First-principles data

| Crystal | System | Functional | Integrated p spin density inside the atomic PAW sphere [electrons] |
|---|---|---|---|
| monoclinic hafnium oxide | Sn_Hf–Ba_Hf pair, charge -1, spin 1/2, about C1 symmetry, nucleus: O with 1 Sn at 1.99 Å, 1 O at 2.04 Å, 2 Hf at 2.08 to 2.85 Å and 1 Ba at 2.48 Å, 2.04 Å from the atom with the most spin | HSE06 | 0.372 |